Formula & Space group & System & expt. & Functional & Remark & Result \\
\hline
PbSnSe2 & R-3m & (11-20) surface, 8.5 Å film & - & HSE06@PBE & - & valence band maximum below the vacuum level 4.8 eV \\
GaAl$_2$PAs$_2$ & P3m1 & P$_\text{i}^{0}$, 24-atom cell & - & r2SCAN meta-GGA & - & maximum atom-resolved spin moment 0.159 μB \\
MnTe$_2$ (manganese ditelluride) & - & (001) surface slab, about 8 Å thick, with Ti for the outermost Mn & - & DFT-LDA & - & calculated E$_{gap}$ 0.0 eV \\
vacancy-ordered double perovskite rubidium hexachloropalladate(IV) & - & - & a = 9.87 Å (cubic) & r2SCAN meta-GGA & - & a-axis lattice constant 9.931 Å; ρ$_{calc}$ 3.323 g/cm^3; average nearest-neighbour interatomic distance 2.594 Å; shortest interatomic distance d$_{min}$ 2.331 Å \\
K$_4$AgAuSb$_2$ & C2/m & - & - & DFT (PBEsol) & doubtful: it includes the strain energy of another functional's geometry & ΔH$_{mix}$ relative to K$_2$AuSb (Cmcm) and K$_2$AgSb (Cmcm) -1.931 meV/atom \\
TaMoN$_2$ & P3m1 & C$_\text{N}$ (site 4 of 4), 6.25% C & - & DFT (PBE) & - & density of electronic states g(E) within roughly 0.4 eV on either side of the Fermi level 0.315 states/eV per atom \\
CsRb$_4$Ca$_2$As$_3$ & I4/mmm & - & - & PET-MAD-S 1.6+D3(BJ) (machine-learned potential) & - & compression modulus 23 GPa \\
rock-salt TiN & Fm-3m & (001) surface, 10.5 Å film & - & DFT-LDA & - & density of electronic states g(E) within roughly 0.2 eV on either side of the Fermi level 0.406 states/eV per atom \\
zinc-blende cadmium(II) selenide & - & - & CdSe (P63mc): hole mass 0.6 m_e (density-of-states) & DFT-LDA & - & m$_h$* (harmonic average over directions) 0.102 m0 \\
RhCo & R$\bar{3}$m & - & - & DFT (PBE) & - & a-axis lattice constant 2.647 Å; length of lattice vector c 12.73 Å; ρ$_{calc}$ 10.44 g/cm^3; average nearest-neighbour interatomic distance 2.615 Å; shortest interatomic distance d$_{min}$ 2.615 Å \\
HfTaC2 & R-3m & N substituting for C, 25% N & - & DFT (PBE) & - & density of electronic states g(E) within roughly 0.4 eV on either side of the Fermi level 0.290 states/eV per atom \\
K2MoCl6 & Fm-3m & (111) surface, 16.8 Å film & - & PET-OMat-S (machine-learned potential) & - & specific surface energy 0.0 J/m2 \\
Ta6AlSiC4 & P-6m2 & As substituting for Si, 1 in 4 & - & DFT (PBE) & - & a-axis lattice constant 3.133 Å; length of lattice vector c 18.65 Å; average distance from the dopant site to its 6 nearest neighbors 2.683 Å; per-atom volume change ΔV/V$_0$ 0.245 % \\
CsSeO$_4$ & I4$_1$/amd & V$_\text{Se}^{0}$, 24-atom cell, from the pure elements & - & DFT (PBEsol) & doubtful & energy of formation 0.3 eV \\
MoTe$_2$ (molybdenum(IV) telluride) & - & Bi$_\text{Mo}$ in a sheet, 8.33% Bi & - & DFT (PBEsol) & - & density of electronic states g(E) within roughly 0.4 eV on either side of the Fermi level 0.395 states/eV per atom \\
GdPt$_3$ & Pm$\bar{3}$m & (111) facet, 11.8 Å film & - & rev-vdW-DF2+U & - & calculated E$_{gap}$ 0.0 eV \\